Simulation summary

monoclinic InGaNb₂O₈ (P2); r2SCAN; mean electron mass 1.39 m_e
monoclinic Sr₂SnI₆ (C2/m); optB86b-vdW; mean electron mass 0.68 m_e
CdHfTiO5 (Cmc21); r2SCAN (remark: doubtful); mean electron mass 3.96 m_e
monoclinic ordered HfS₁.₅Se₀.₅ (Pm), two-dimensional (2D) nanosheet, number of layers: 3; r2SCAN+D3(BJ); mean electron mass 0.44 m_e
tetragonal RbIn₄I₅ (I4/m); r2SCAN; mean electron mass 0.40 m_e
Sn2PtS2Se4 (Cm); rev-vdW-DF2; mean electron mass 0.34 m_e
RbSr2TaO5 (Immm); r2SCAN; mean electron mass 1.46 m_e
Ca2SnS3O (Pmc21); PBEsol; mean electron mass 0.29 m_e
monoclinic Hf₂Ti₂SnS₁₀ (C2/m); SOGGA; mean electron mass 0.67 m_e
CaO3 (Aea2); BEEF-vdW; mean electron mass 1.50 m_e
trigonal AlGeO₃ (P3̄1m); rSCAN; mean electron mass 0.42 m_e
monoclinic Mg₂Zn₄SeS₄Te (Cm); r2SCAN; mean electron mass 0.19 m_e
monoclinic ScBi₂S₄Cl (C2/m); PBEsol (remark: doubtful: it relaxed to a cell whose proportions differ from the given one's by over 8%); mean electron mass 0.25 m_e
MgZnAg4Si2S8 (Amm2); HLE17; mean electron mass 0.29 m_e
Ga3AlSeTe5 (Cm); r2SCAN; mean electron mass 0.20 m_e
orthorhombic CsCNSe (Pnma); r2SCAN; mean electron mass 0.89 m_e
trigonal Sr₂CaO₃ (P3̄m1); r2SCAN; mean electron mass 0.53 m_e
monoclinic Hf₂PtS₃Se₃ (Cm); rVV10 (remark: doubtful); mean electron mass 1.05 m_e
tetragonal Ag₂BiSbF₈ (I4/mmm); rMS-RPBEl; mean electron mass 0.51 m_e
Cu2HgSiS3Se (Cm); PBEsol; mean electron mass 0.10 m_e
monoclinic Na₃CuHg₂Ge₂S₈ (C2); PBEsol; mean electron mass 0.16 m_e
Cd2Zn4S3Se3 (Cm); WC; mean electron mass 0.10 m_e
Sr2AuN (R3m); vdW-DF3-opt2; mean electron mass 0.17 m_e
monoclinic BaMoO₄ (P2₁/m); HLE16 (remark: doubtful); mean electron mass 8.46 m_e
monoclinic WMoS₃Se (C2/m), two-dimensional (2D) nanosheet, number of layers: 2; LDA; mean electron mass 0.46 m_e
chalcopyrite CdSiSb₂; LDA (remark: doubtful: the gap is so narrow that the bands may be inverted); mean electron mass 0.02 m_e
cubic Ag₄TaNb₃O₁₂ (Im3̄m); PBEsol; mean electron mass 0.39 m_e
monoclinic SnAs₄S₇ (Cm); PBEsol; mean electron mass 0.20 m_e
monoclinic In₂Se₃S₂ (Cm); LDA; mean electron mass 0.19 m_e
monoclinic ordered CdI₀.₂₅Br₁.₇₅ (Pm); rVV10 (remark: doubtful: it relaxed to a cell whose proportions differ from the given one's by over 8%); mean electron mass 0.23 m_e
cubic LaCrF₆ (Fm3̄m); r2SCAN (remark: doubtful); mean electron mass 1.98 m_e
orthorhombic CaO₄Cl₂ (Ccce); r2SCAN+D3(BJ); mean electron mass 0.75 m_e